Simulation summary

Task: estimate the B3LYP-D4/C-PCM result for the second transition state in the aqueous cleavage of the Si-C bond of Si(OH)3-CH2SiH3 (a cluster model of SiC or SiCO) by water (3 further explicit waters, in pure water, associative path; at this point: Si-C breaks and 2 H transfers).
Answer: Si-C distance (bond to the leaving group) 2.786 Å and magnitude of the imaginary frequency 276 cm-1

Task: estimate the ωB97X-D3(BJ) result for gaseous Si(nBu)Cl2⁻ (singlet, anion of: butyldichlorosilicon).
Answer: Si-C distance (center to ligand) 1.928 Å, Si-Cl distance (center to ligand) 2.219 Å, C-Si-Cl angle 95 degrees and Cl-Si-Cl angle 98 degrees

Q: What does B3LYP-D4/C-PCM give for the intermediate in the aqueous cleavage of the Si-C bond of SiF3-CH3 (a cluster model of a low-k organosilicate) by HF2⁻ (no further explicit waters, etchant at 1 mol/L, associative path; at this point: adduct)?
A: The Si-C distance (bond to the leaving group) is 1.857 Å.

Task: estimate the ωB97X-D3(BJ) result for the pre-reaction complex of the gas-phase ligand exchange SiH(CH<sub>3</sub>)<sub>3</sub> + BH<sub>3</sub> → SiH<sub>2</sub>(CH<sub>3</sub>)<sub>2</sub> + BH<sub>2</sub>CH<sub>3</sub> (singlet spin state).
Answer: Si-C distance (bond that the reaction breaks) 1.86 Å, Si-C Mayer bond order (bond that the reaction breaks) 1.17, B-H distance (bond that the reaction breaks) 1.22 Å, B-H Mayer bond order (bond that the reaction breaks) 0.72, Si-H distance (bond that the reaction forms) 2.05 Å and Si-H Mayer bond order (bond that the reaction forms) 0.21

Task: estimate the B3LYP-D4/C-PCM result for the first transition state in the aqueous oxidation of the Si-C bond of Si(OH)3-CH3 (a cluster model of a low-k organosilicate) by H2SO5 (3 further explicit waters, etchant at 1 mol/L, its parts already together, multistep oxidation; at this point: Si-O forms and 2 H transfers).
Answer: Si-C distance (bond to the leaving group) 1.852 Å, magnitude of the imaginary frequency 392 cm-1, Si-O distance (forming bond) 2.067 Å and angle between the forming bond and the bond to the leaving group 86 degrees

Task: estimate the PBE0-D3(BJ) result for gaseous SiMe3.
Answer: Si-C distance (centre to ligand) 1.879 Å, intrinsic atomic orbital charge on the central Si 0.85 e and Bader charge on the central Si 2.10 e

Q: What does ωB97X-D3(BJ) give for gaseous SiMe2(NMe2)⁺ (singlet, cation of: (dimethylamido)dimethylsilicon)?
A: The Si-C distance (center to ligand) is 1.832 Å, the Si-N distance is 1.650 Å, the C-Si-C angle is 123 degrees and the C-Si-N angle is 119 degrees.

Q: What does ωB97X-D3(BJ) give for gaseous Si(CF3)Cl2 (name: dichloro(trifluoromethyl)silicon)?
A: The Si-C distance is 1.949 Å, the Si-Cl distance (center to ligand) is 2.032 Å, the C-Si-Cl angle is 106 degrees and the Cl-Si-Cl angle is 111 degrees.

Task: estimate the ωB97X-D3(BJ) result for gaseous SiMe2F(NHSiMe3)⁺ (doublet, cation of: fluorodimethyl(trimethylsilylamino)silane).
Answer: Si-C distance (center to ligand) 1.839 Å, Si-F distance (center to ligand) 1.593 Å, Si-N distance (center to ligand) 1.818 Å, C-Si-C angle (at the central atom) 119 degrees, C-Si-F angle (at the central atom) 111 degrees and C-Si-N angle (at the central atom) 106 degrees

Q: What does ωB97X-D3(BJ) give for gaseous Si(nPr)Cl2 (name: dichloro(propyl)silicon)?
A: The Si-C distance (center to ligand) is 1.869 Å, the Si-Cl distance (center to ligand) is 2.058 Å, the C-Si-Cl angle is 109 degrees and the Cl-Si-Cl angle is 108 degrees.

Q: What does B3LYP-D4/C-PCM give for the second transition state in the aqueous cleavage of the Si-C bond of Si(OH)3-CH2SiH3 (a cluster model of SiC or SiCO) by OH⁻ (1 further explicit water, etchant at 1 mol/L, associative path; at this point: Si-C breaks and H transfer)?
A: The Si-C distance (bond to the leaving group) is 2.820 Å and the magnitude of the imaginary frequency is 228 cm-1.

Q: What does ωB97X-D3(BJ) give for gaseous SiMe2(NiPr2)⁻ (singlet, anion of: (diisopropylamido)dimethylsilicon)?
A: The Si-C distance (center to ligand) is 1.949 Å, the Si-N distance is 1.821 Å, the C-Si-C angle is 97 degrees, the smallest C-Si-N angle is 100 degrees and the largest C-Si-N angle is 101 degrees.

Q: What does ωB97X-D3(BJ) give for the gas-phase ligand exchange Si(CH3)3(N(CH3)2) + SiH2Cl2 → SiCl(CH3)2(N(CH3)2) + SiH2ClCH3?
A: The Si-C distance (reacting bond in the first reactant) is 1.87 Å, the Si-C Mayer bond order (reacting bond in the first reactant) is 1.13, the Hirshfeld charge on the Si in the first reactant is 0.41 e, the Si-Cl distance (reacting bond in the second reactant) is 2.04 Å, the Si-Cl Mayer bond order (reacting bond in the second reactant) is 1.18 and the Hirshfeld charge on the Si in the second reactant is 0.35 e.

Task: estimate the ωB97X-D3(BJ) result for gaseous SiMe(OH)2⁺ (singlet, cation of: dihydroxo(methyl)silicon).
Answer: Si-C distance 1.809 Å, Si-O distance (center to ligand) 1.575 Å, smallest C-Si-O angle 118 degrees, largest C-Si-O angle 119 degrees and O-Si-O angle 123 degrees

Task: estimate the ωB97X-D3(BJ) result for an intermediate formed en route from Rh(CH<sub>2</sub>CHCH<sub>2</sub>)(CO)<sub>2</sub> and Si<sub>2</sub>H<sub>6</sub> to Rh(SiH<sub>3</sub>)(CO)<sub>2</sub> and SiH<sub>3</sub>CH<sub>2</sub>CHCH<sub>2</sub> in the gas phase (S = 0, has the new Rh–Si bond and the Rh–C bond to be cleaved, lacks the other reacting bonds).
Answer: Si-C distance (bond that the reaction forms) 3.22 Å and Si-C Mayer bond order (bond that the reaction forms) 0.00

Q: What does ωB97X-D3(BJ) give for the reactant complex of the gas-phase reaction Ru(C2H5)Cp(CO)2 + cyclo[OSiH2OSiH2OSiH2OSiH2] → Ru(OSiH2OSiH2OSiH2OSiH2CH2CH3)Cp(CO)2 (singlet; second reactant: a molecular model of a siloxane ring of four Si; surface modeled: silica)?
A: The Si-C distance (bond that the reaction forms) is 4.11 Å and the Si-C Mayer bond order (bond that the reaction forms) is 0.00.

Task: estimate the B3LYP-D4/C-PCM result for the first transition state in the aqueous oxidation of the Si-C bond of Si(OH)3-CH2SiH3 (a cluster model of SiC or SiCO) by H2SO5 (3 further explicit waters, etchant at 1 mol/L, its parts already together, multistep oxidation; at this point: Si-O forms and 2 H transfers).
Answer: Si-C distance (bond to the leaving group) 1.845 Å, magnitude of the imaginary frequency 78 cm-1, Si-O distance (forming bond) 2.316 Å and angle between the forming bond and the bond to the leaving group 82 degrees

Task: estimate the ωB97X-D3(BJ) result for the reactant complex of the gas-phase reaction HfCpCl3 + SiH(NH2)3 → HfHCl3 + Si(NH2)3(cyclo[CHCHCHCHCH]) (singlet; second reactant: a molecular model of a hydride on nitride; surface modeled: silicon nitride).
Answer: Si-C distance (bond that the reaction forms) 4.33 Å and Si-C Mayer bond order (bond that the reaction forms) 0.00

Task: estimate the B3LYP-D4/C-PCM result for the first transition state in the aqueous cleavage of the Si-C bond of Si(OH)3-CH2Cl (a cluster model of a low-k film, as made or after a plasma) by HF2⁻ (3 further explicit waters, etchant at 1 mol/L, associative path; at this point: Si-F forms and H transfer).
Answer: Si-C distance (bond to the leaving group) 1.894 Å, magnitude of the imaginary frequency 105 cm-1, Si-F distance (forming bond) 2.167 Å and angle between the forming bond and the bond to the leaving group 78 degrees

Task: estimate the B3LYP-D4/C-PCM result for the first intermediate in the aqueous cleavage of the Si-C bond of SiF3-CH3 (a cluster model of a low-k organosilicate) by acid hydrolysis with H3O⁺ (3 further explicit waters, etchant at 1 mol/L, associative path; at this point: adduct).
Answer: Si-C distance (bond to the leaving group) 1.859 Å, Si-O distance (new bond) 1.703 Å and angle between the new bond and the bond to the leaving group 123 degrees

Task: estimate the PBE0-D3(BJ) result for gaseous Si(nBu)Cl3.
Answer: Si-C distance (centre to ligand) 1.846 Å, Si-Cl distance (centre to ligand) 2.042 Å, intrinsic atomic orbital charge on the central Si 1.16 e and Bader charge on the central Si 2.90 e

Task: estimate the ωB97X-D3(BJ) result for gaseous SiMe(NEt2)⁺ (doublet, cation of: (diethylamido)(methyl)silicon).
Answer: Si-C distance (center to ligand) 1.855 Å, Si-N distance 1.649 Å and C-Si-N angle 119 degrees

Q: What does B3LYP-D4/C-PCM give for the first transition state in the aqueous cleavage of the Si-C bond of Si(CH2SiH3)F2-CH2SiH3 (a cluster model of SiC or SiCO) by acid hydrolysis with H3O⁺ (3 further explicit waters, etchant at 1 mol/L, direct path with no adduct; at this point: H transfer)?
A: The Si-C distance (bond to the leaving group) is 1.899 Å and the magnitude of the imaginary frequency is 616 cm-1.

Task: estimate the ωB97X-D3(BJ) result for gaseous SiMe3(SH) (name: trimethyl(sulfanyl)silane).
Answer: Si-C distance (center to ligand) 1.866 Å, Si-S distance 2.151 Å, smallest C-Si-C angle 110 degrees, largest C-Si-C angle 111 degrees, smallest C-Si-S angle 105 degrees and largest C-Si-S angle 110 degrees